Simulation summary

According to GGA-PBEsol, low quartz (SiO<sub>2</sub>) has an energy relative to the P41212 structure of 0.55 meV/atom.